DFT results

crystal & symmetry & method & ΔH$_f$ [eV/atom] \\
\hline
Ba$_2$C$_3$ & No. 12 & DFT (r2SCAN) & -0.1 \\
Fe$_5$CrTi$_6$N$_2$ & No. 166 & DFT (r2SCAN) & -0.7 \\